Calculated properties

initially bare bixbyite In2O3(111), after replacing 3.4 O per nm² by 2 F each, reaction O(surface) + 2 HF(g) → 2 F(surface) + H2O(g), 1.78 nm² cell
functional: HSE06//r2SCAN+rVV10
remark: not checked against measurements; a rebuilt layer, which a real surface needn't reach
mean reaction energy (from zero up to this coverage): -1.59 eV
mean reaction energy (from 1.7 per nm² up to this coverage): -1.21 eV

LiPtAl₂ (Fm3̄m), r2SCAN structure
functional: HSE06 + Boltzmann transport with a constant mean free path
remark: the same calculation in r2SCAN missed its lab check
apparent carrier density from the size of the mean Hall coefficient at 295 K: 2.70 ×10²² cm⁻³
Hall mobility at 295 K per nm of mean free path: 2.16 cm²/(V s)

H at the Σ5 [001] symmetric tilt grain boundary with (310) boundary plane in fcc Cu, interstitial, 2.47 solute atoms per nm²
functional: r2SCAN + Landauer transport
remark: this method missed its lab check on pure metals' clean boundaries; may not be converged
specific resistance added to the clean boundary's: 0.054 fΩ m²
specific resistance: 0.206 fΩ m²
mean electron reflection probability: 19.1 %
Landauer conductance per area: 0.9257 ×10¹⁵ S/m²

rupture of the Ti–N linkage of Ti(OH)₃-NHTi(OH)₃, a molecular model of the oxidised titanium nitride surface, by the F⁻ anion in aqueous medium, 3 further explicit waters, etchant at 1 mol/L, a path on which the metal first binds the new group
functional: r2SCAN-D4/SMD//B3LYP-D4
remark: this method missed its lab check; includes the metal's uptake of water; the metal may hold too few waters; forms with a further bridge, which can be much lower, were left out
Gibbs energy of the reactant complex relative to the separated reactants (25 °C): -22.9 kJ/mol
Gibbs energy of the first transition state relative to the separated reactants (Ti-F forms, 25 °C): -15.1 kJ/mol
Gibbs energy of the intermediate relative to the separated reactants (with the bond whole and a new group other than water on the metal, 25 °C): -48.4 kJ/mol
Gibbs energy of the second transition state relative to the separated reactants (Ti-N breaks, 25 °C): -32.3 kJ/mol
Gibbs energy of the product complex relative to the separated reactants (25 °C): -88.1 kJ/mol

monoclinic HfO2 (P21/c), N on O's site, on the O site with 3 Hf neighbours at a mean 2.08 Å, net spin 1 μB at charge +6 and 0 μB at charge +5, in a metastable form at charge +5
functional: DD-r2SCAN
remark: it has rearranged away from the named sites; an unsure charge correction; such values missed their lab check
emission width at 0 K (electron capture at charge +6): 0.62 eV

unsupported 6-cation-layer slab model of the rutile (P42/mnm) TiO₂ (100) surface, at -2% biaxial strain, bare
functional: HSE06 on r2SCAN+rVV10 geometries
remark: not checked against measurements
surface energy (mean of both faces, relative to the equally strained crystal): 0.80 J/m2
magnitude of the difference between its faces' vacuum levels: 0.02 eV

amorphous ternary oxide containing indium and zinc in a mole ratio of 2 to 1, In atom (with a share of the trapped electrons; neighbours O at 2.10, 2.17, 2.20, 2.22 and 2.28 Å; nearest metal In at 2.94 Å; 3.91 Å from the defect) at interstitial H (charge -1; as a hydroxyl; nearest metals In at 2.6 Å, Zn at 2.7 Å, In at 2.7 Å, In at 2.7 Å and Zn at 2.8 Å)
functional: DFT-r2SCAN
remark: such values missed their lab check, which had only other elements; a learned potential made the glass; it may ionize in a larger cell; metals trap two of the electrons, and in HSE06 such forms are almost never as stable as charge +1; the sign means little, as η is near 1
quadrupole coupling C_Q of ¹¹⁵In: -150 MHz
field-gradient asymmetry η: 0.99

CH₃CH₂OH + Cl → CH₃CH₂O + HCl reaction with all species adsorbed on Ru(0001)
functional: harmonic transition-state theory on RPBE//rev-vdW-DF2
log10 of the forward rate constant in s⁻¹ (200 °C, per site at unit coverages): -3.9
log10 of the forward rate constant in s⁻¹ (300 °C, per site at unit coverages): -0.8
log10 of the forward rate constant in s⁻¹ (400 °C, per site at unit coverages): 1.4
log10 of the backward rate constant in s⁻¹ (300 °C, per site at unit coverages): 8.3

gas-phase dissociative ionization e⁻ + AlH2(OEt) → AlH2⁺ + OEt + 2 e⁻
functional: CCSD(T)//ωB97X-D3(BJ)
remark: not checked against measurements; a structure keeps a stray imaginary mode
thermochemical threshold energy at 0 K: 12.11 eV

lone Cu adatom on two epitaxial Pd monolayers strained to the in-plane lattice of the underlying W(110)
functional: RPBE
remark: not checked against measurements; probably depends on the cell's size; the added element's arrangement is assumed
barrier for exchange with a surface atom: 0.977 eV

HfSe₂ monolayer on a polar CuInP₂Se₆ monolayer, √3×√3 on 1×1 cells, rotated by 30°, the polar layer strained to fit, the polar layer's dipole away from HfSe2, which lies on its side without the Cu
functional: r2SCAN+rVV10
remark: not checked against measurements
interlayer binding energy: 16.54 meV/Å²
interlayer spacing between the facing atomic planes: 3.200 Å
electrostatic potential step (vacuum above minus below): -0.409 V
electron transfer from the polar layer to HfSe2: 1.05 ×10¹² cm⁻²

gas-phase DEA reaction HfClBr₃ + e⁻ → HfBr₃ + Cl⁻
functional: ωB97M-V//ωB97X-D3(BJ)
remark: not checked against measurements
thermochemical threshold energy at 0 K: 1.62 eV

SiF3N(CH3)2 adsorbed on Si-terminated IrSi(011) (axes b < a < c)
functional: r2SCAN+rVV10//rev-vdW-DF2
remark: the same calculation in rev-vdW-DF2 missed its lab check on binding energies
harmonic free energy of adsorption at 10 Pa (200 °C): 0.16 eV
harmonic free energy of adsorption at 10 Pa (300 °C): 0.45 eV
harmonic free energy of adsorption at 10 Pa (400 °C): 0.73 eV

H/Si(001)-(2×1), reaction SiCl2(g) + H* → SiHCl2* (insertion in a surface bond) at a surface Si atom, 2.36 nm² cell
functional: r2SCAN+rVV10
Si-Si distance at the transition state (a bond that the reaction forms): 2.34 Å
Si-H distance at the transition state (a bond that the reaction forms): 1.64 Å
Si-H distance at the transition state (a bond that the reaction breaks): 1.91 Å
lower bound on the transition state's imaginary frequency: 420 cm-1

bare (110)-oriented molybdenum surface, surface Mo atom (bonded to 10 Mo, and to Cl of the adsorbate; level with the adsorbate-free surface's top heavy atom; one of 8 alike) beside the adsorbed product of the step WCl4* → WCl3* + Cl* (earlier: WCl5 dissociates at its bond to Cl), coverage 0.89 per nm²
functional: PBEsol ΔSCF on r2SCAN+rVV10 geometries
remark: its lab check passed, but had no case like this; the product may have lower forms
core-level Mo 3d5/2 binding energy (from the Fermi level, calibrated to one measured line): 227.71 eV
core-level Mo 3d5/2 binding-energy shift (relative to the substrate's own line): -0.18 eV

gaseous Rh(acac)⁻, doublet, anion of: (acetylacetonato)rhodium
functional: ωB97X-D3(BJ)
remark: a ground state's spin is unsure
Hirshfeld charge on the Rh atom: -0.35 e
Hirshfeld charge on the acetylacetonato ligand: -0.65 e
Hirshfeld spin population on the Rh atom: 0.96
Hirshfeld spin population on the acetylacetonato ligand: 0.04